{"formula": "SrPd", "sg": "#221", "xc": "DFT-r2SCAN", "calculated energy gap [eV]": 0.0}
{"formula": "Ti5AlGeSi8", "sg": "#2", "xc": "DFT-r2SCAN", "calculated energy gap [eV]": 0.0}
{"formula": "Zr6ON2", "sg": "#58", "xc": "DFT-r2SCAN", "calculated energy gap [eV]": 0.0}
{"formula": "(AsH3)(H2S)3(As4S4)4", "sg": "#1", "xc": "DFT-HSE06", "calculated energy gap [eV]": 2.7}
{"formula": "Ga3AsS3", "sg": "#31", "xc": "DFT-HSE06", "calculated energy gap [eV]": 2.0}
{"formula": "PbLu15Ti16O56", "sg": "#8", "xc": "DFT-HSE06", "calculated energy gap [eV]": 2.1}
{"formula": "InNbO3", "sg": "#160", "xc": "DFT-HSE06", "calculated energy gap [eV]": 1.1}
{"formula": "Cu2AuO4", "sg": "C2/c", "xc": "r2SCAN+U+rVV10", "calculated energy gap [eV]": 0.3}
{"formula": "Ac6NiI10", "sg": "#2", "xc": "r2SCAN+rVV10", "calculated energy gap [eV]": 0.2}
{"formula": "Al36IrB11N48", "sg": "#1", "xc": "DFT-HSE06", "calculated energy gap [eV]": 1.7}
{"formula": "ScGaAl2N4", "sg": "#36", "xc": "DFT-HSE06", "calculated energy gap [eV]": 4.7}
{"formula": "LiPbF3", "sg": "#62", "xc": "DFT-HSE06", "calculated energy gap [eV]": 5.5}
{"formula": "MgHgGe2P4", "sg": "#82", "xc": "DD-r2SCANH with spin-orbit coupling", "calculated energy gap [eV]": 1.8}
{"formula": "Zn4Se3S", "sg": "#215", "xc": "DFT-HSE06", "calculated energy gap [eV]": 2.5}
{"formula": "Ti3Fe2Co4GaGe2", "sg": "#156", "xc": "DFT-r2SCAN", "calculated energy gap [eV]": 0.0}
{"formula": "RbInW2O8", "sg": "#13", "xc": "DFT-HSE06", "calculated energy gap [eV]": 4.7}
{"formula": "Cs2AsSe2", "sg": "C2/m", "xc": "HSE06+D3", "calculated energy gap [eV]": 2.3}
{"formula": "Mg12Zn3TcTe16", "sg": "I-43m", "xc": "DFT-HSE06", "calculated energy gap [eV]": 2.4}
{"formula": "ZnGaAlGeN4", "sg": "I-4", "xc": "DFT-HSE06", "calculated energy gap [eV]": 3.7}
{"formula": "PbCu16Zn8Si7Te16S16", "sg": "#3", "xc": "r2SCANh", "calculated energy gap [eV]": 0.9}
{"formula": "TiB31CN31", "sg": "#160", "xc": "DFT-HSE06", "calculated energy gap [eV]": 4.5}
{"formula": "V5N6", "sg": "P63/mcm", "xc": "r2SCAN-L", "calculated energy gap [eV]": 0.0}
{"formula": "Ba4Sb2Te", "sg": "#62", "xc": "r2SCAN+rVV10", "calculated energy gap [eV]": 1.2}
{"formula": "CuMg3AlTe5", "sg": "#156", "xc": "DFT-HSE06", "calculated energy gap [eV]": 0.7}